Relaxed structures from a DFT study of Ru(CO) adsorbed on Ru(10-15) precovered with 11.8 O per nm²

They can include metastable forms and reference structures, such as a clean host or a free molecule. Learned potentials proposed many of the starting structures, and made any amorphous part.

A slab (CO17Ru81), relaxed in rev-vdW-DF2 with the first 40 atoms held:
99
Lattice="12.5651 0 0 -1.1695 10.7792 0 0 0 25" pbc="T T F"
Ru 6.883 0.747 6
Ru 6.591 3.442 6
Ru 6.299 6.136 6
Ru 6.006 8.831 6
Ru 0.308 0.034 6.134
Ru 0.016 2.728 6.134
Ru -0.276 5.423 6.134
Ru -0.569 8.118 6.134
Ru 4.544 1.856 6.803
Ru 4.252 4.551 6.803
Ru 3.96 7.246 6.803
Ru 3.667 9.941 6.803
Ru 10.535 1.143 6.937
Ru 10.242 3.838 6.937
Ru 9.95 6.533 6.937
Ru 9.657 9.227 6.937
Ru 2.498 0.271 7.607
Ru 2.205 2.966 7.607
Ru 1.913 5.661 7.607
Ru 1.621 8.355 7.607
Ru 8.196 2.252 7.741
Ru 7.903 4.947 7.741
Ru 7.611 7.642 7.741
Ru 7.318 10.337 7.741
Ru 0.159 1.381 8.411
Ru -0.134 4.075 8.411
Ru -0.426 6.77 8.411
Ru -0.718 9.465 8.411
Ru 6.149 0.667 8.544
Ru 5.857 3.362 8.544
Ru 5.564 6.057 8.544
Ru 5.272 8.752 8.544
Ru 10.385 2.49 9.214
Ru 10.092 5.185 9.214
Ru 9.8 7.88 9.214
Ru 9.508 10.574 9.214
Ru 3.81 1.777 9.348
Ru 3.518 4.471 9.348
Ru 3.225 7.166 9.348
Ru 2.933 9.861 9.348
Ru 8.347 0.892 9.977
Ru 8.096 3.605 10.024
Ru 7.757 6.309 9.973
Ru 7.488 8.989 9.997
Ru 1.741 0.21 10.106
Ru 1.462 2.862 10.128
Ru 1.162 5.592 10.103
Ru 0.878 8.249 10.114
Ru 5.967 2.004 10.806
Ru 5.677 4.71 10.81
Ru 5.407 7.394 10.824
Ru 5.108 10.101 10.825
Ru 11.99 1.324 10.917
Ru 11.41 6.685 10.914
Ru 11.104 9.393 10.927
Ru 11.67 4.024 10.992
Ru 2.988 8.495 11.537
Ru 3.671 3.122 11.634
Ru 3.398 5.827 11.649
Ru 3.973 0.423 11.681
Ru 9.398 5.08 11.74
Ru 9.671 2.45 11.757
Ru 9.088 7.824 11.806
Ru 8.785 10.464 11.796
Ru 0.729 9.607 12.296
Ru 1.267 4.235 12.4
Ru 0.955 6.995 12.42
Ru 1.582 1.516 12.504
Ru 7.321 3.518 12.483
Ru 7.512 0.842 12.551
Ru 6.949 6.167 12.559
Ru 6.611 8.895 12.644
O 9.388 1.051 13.16
Ru 11.835 2.68 13.191
O 8.827 6.355 13.161
Ru 11.366 8.175 13.208
O 8.454 9.094 13.241
Ru 11.038 10.648 13.204
Ru 5.374 1.903 13.329
O 2.591 3.037 13.306
Ru 5.076 4.678 13.323
Ru 11.623 5.354 13.282
O 2.273 5.751 13.29
O 2.886 0.18 13.361
Ru 4.856 7.196 13.475
O 3.409 8.542 13.494
Ru 4.53 10.169 13.476
O 0.401 1.501 14.191
O 0.015 6.884 14.183
O 7.919 3.49 14.306
Ru 9.772 3.703 14.307
O 6.69 0.773 14.412
O 6.116 6.059 14.414
O 5.74 8.797 14.452
O 5.058 3.274 14.592
O 11.121 9.4 14.653
O 10.834 5.074 14.982
C 10.015 2.519 15.771
O 10.23 1.764 16.609

A slab (CO17Ru81), relaxed in rev-vdW-DF2 with the first 40 atoms held:
99
Lattice="12.5651 0 0 -1.1695 10.7792 0 0 0 25" pbc="T T F"
Ru 6.883 0.747 6
Ru 6.591 3.442 6
Ru 6.299 6.136 6
Ru 6.006 8.831 6
Ru 0.308 0.034 6.134
Ru 0.016 2.728 6.134
Ru -0.276 5.423 6.134
Ru -0.569 8.118 6.134
Ru 4.544 1.856 6.803
Ru 4.252 4.551 6.803
Ru 3.96 7.246 6.803
Ru 3.667 9.941 6.803
Ru 10.535 1.143 6.937
Ru 10.242 3.838 6.937
Ru 9.95 6.533 6.937
Ru 9.657 9.227 6.937
Ru 2.498 0.271 7.607
Ru 2.205 2.966 7.607
Ru 1.913 5.661 7.607
Ru 1.621 8.355 7.607
Ru 8.196 2.252 7.741
Ru 7.903 4.947 7.741
Ru 7.611 7.642 7.741
Ru 7.318 10.337 7.741
Ru 0.159 1.381 8.411
Ru -0.134 4.075 8.411
Ru -0.426 6.77 8.411
Ru -0.718 9.465 8.411
Ru 6.149 0.667 8.544
Ru 5.857 3.362 8.544
Ru 5.564 6.057 8.544
Ru 5.272 8.752 8.544
Ru 10.385 2.49 9.214
Ru 10.092 5.185 9.214
Ru 9.8 7.88 9.214
Ru 9.508 10.574 9.214
Ru 3.81 1.777 9.348
Ru 3.518 4.471 9.348
Ru 3.225 7.166 9.348
Ru 2.933 9.861 9.348
Ru 8.348 0.899 9.984
Ru 8.094 3.607 10.013
Ru 7.754 6.306 9.976
Ru 7.484 8.991 9.998
Ru 1.739 0.205 10.089
Ru 1.169 5.584 10.102
Ru 0.874 8.255 10.113
Ru 1.483 2.872 10.172
Ru 5.976 2.002 10.798
Ru 5.683 4.712 10.8
Ru 5.408 7.396 10.821
Ru 5.109 10.1 10.822
Ru 11.975 1.314 10.907
Ru 11.412 6.675 10.928
Ru 11.091 9.392 10.937
Ru 11.666 4.013 10.97
Ru 2.988 8.497 11.529
Ru 3.634 3.113 11.585
Ru 3.39 5.808 11.635
Ru 3.959 0.448 11.669
Ru 9.689 2.456 11.782
Ru 9.407 5.096 11.754
Ru 9.072 7.825 11.807
Ru 8.779 10.47 11.806
Ru 0.717 9.615 12.301
Ru 1.623 1.525 12.438
Ru 1.333 4.2 12.43
Ru 0.961 7.016 12.429
Ru 7.306 3.511 12.477
Ru 7.493 0.846 12.562
Ru 6.922 6.155 12.563
Ru 6.594 8.891 12.652
O 9.369 1.06 13.175
Ru 11.897 2.683 13.227
O 8.794 6.36 13.159
Ru 11.347 8.159 13.215
O 8.44 9.095 13.244
Ru 11.026 10.673 13.216
Ru 5.33 1.916 13.314
Ru 5.033 4.651 13.308
Ru 11.619 5.389 13.34
O 2.294 5.759 13.277
O 2.883 0.202 13.357
Ru 4.834 7.185 13.469
O 3.392 8.537 13.484
Ru 4.504 10.172 13.466
O 0.526 1.422 14.143
O 0.364 4.099 14.175
O 0.024 6.938 14.201
O 7.876 3.445 14.317
Ru 9.714 3.712 14.317
O 6.643 0.778 14.413
O 6.077 6.039 14.413
O 5.715 8.795 14.45
O 4.979 3.264 14.595
O 11.08 9.399 14.642
O 10.593 5.185 14.971
C 10.028 2.614 15.83
O 10.271 1.921 16.712

A slab (O16Ru80), relaxed in rev-vdW-DF2 with the first 40 atoms held:
96
Lattice="12.5651 0 0 -1.1695 10.7792 0 0 0 25" pbc="T T F"
Ru 6.883 0.747 6
Ru 6.591 3.442 6
Ru 6.299 6.136 6
Ru 6.006 8.831 6
Ru 0.308 0.034 6.134
Ru 0.016 2.728 6.134
Ru -0.276 5.423 6.134
Ru -0.569 8.118 6.134
Ru 4.544 1.856 6.803
Ru 4.252 4.551 6.803
Ru 3.96 7.246 6.803
Ru 3.667 9.941 6.803
Ru 10.535 1.143 6.937
Ru 10.242 3.838 6.937
Ru 9.95 6.533 6.937
Ru 9.657 9.227 6.937
Ru 2.498 0.271 7.607
Ru 2.205 2.966 7.607
Ru 1.913 5.661 7.607
Ru 1.621 8.355 7.607
Ru 8.196 2.252 7.741
Ru 7.903 4.947 7.741
Ru 7.611 7.642 7.741
Ru 7.318 10.337 7.741
Ru 0.159 1.381 8.411
Ru -0.134 4.075 8.411
Ru -0.426 6.77 8.411
Ru -0.718 9.465 8.411
Ru 6.149 0.667 8.544
Ru 5.857 3.362 8.544
Ru 5.564 6.057 8.544
Ru 5.272 8.752 8.544
Ru 10.385 2.49 9.214
Ru 10.092 5.185 9.214
Ru 9.8 7.88 9.214
Ru 9.508 10.574 9.214
Ru 3.81 1.777 9.348
Ru 3.518 4.471 9.348
Ru 3.225 7.166 9.348
Ru 2.933 9.861 9.348
Ru 8.342 0.895 9.97
Ru 8.064 3.602 10.026
Ru 7.757 6.304 9.971
Ru 7.483 8.993 9.998
Ru 1.743 0.213 10.111
Ru 1.462 2.856 10.119
Ru 1.16 5.6 10.105
Ru 0.871 8.244 10.118
Ru 5.978 2.023 10.808
Ru 5.681 4.694 10.811
Ru 5.413 7.392 10.821
Ru 5.106 10.104 10.83
Ru 11.981 1.293 10.899
Ru 11.386 6.704 10.888
Ru 11.099 9.381 10.939
Ru 11.678 4.002 10.957
Ru 2.976 8.49 11.542
Ru 3.674 3.118 11.636
Ru 3.966 0.432 11.683
Ru 9.69 2.458 11.714
Ru 9.411 5.068 11.714
Ru 3.389 5.829 11.661
Ru 9.085 7.829 11.8
Ru 8.789 10.479 11.801
Ru 0.712 9.592 12.314
Ru 1.277 4.238 12.368
Ru 1.498 1.549 12.533
Ru 0.887 6.981 12.466
Ru 7.547 0.862 12.56
Ru 6.971 6.167 12.564
Ru 6.614 8.897 12.642
Ru 7.435 3.535 12.662
O 8.874 6.34 13.15
O 9.437 1.107 13.155
Ru 11.831 2.763 13.232
Ru 11.576 5.263 13.238
Ru 11.322 8.158 13.221
O 8.454 9.1 13.242
Ru 11.026 10.651 13.215
O 2.837 0.204 13.333
Ru 5.38 1.908 13.333
O 2.581 3.051 13.303
Ru 5.072 4.683 13.328
O 2.241 5.76 13.297
Ru 4.862 7.197 13.466
O 3.419 8.552 13.489
Ru 4.539 10.185 13.467
O 0.392 1.432 14.233
O -0.124 6.799 14.217
O 8.019 3.604 14.27
O 6.7 0.783 14.409
O 6.122 6.061 14.408
O 5.743 8.803 14.443
O 5.01 3.272 14.583
O 11.458 3.982 14.648
O 11.091 9.385 14.66
